crystal & symmetry & case & functional & a$_{iso}$(¹⁷O) [MHz] & ¹⁷O anisotropic hfi parameter (A∥ − a)/2 [MHz] & nuclear quadrupole coupling constant of ¹⁷O [MHz] & η$_{EFG}$ & ∫(ρ↑ − ρ↓) dV over the atom's Voronoi cell [electrons] & s-orbital spin population in the atom's PAW sphere [electrons] \\
\hline
monoclinic HfO2 & P21/c & vanadium (V, which isn't a vacancy) on Hf's site, charge -2, spin 3/2, about C1 symmetry, nucleus: O with 3 Hf at 2.09 to 2.19 Å and 1 V at 2.20 Å, 2.2 Å from the atom with the most spin & hybrid DFT (HSE06) & 1.65 & 0.30 & -0.71 & 0.44 & 0.031 & -0.001 \\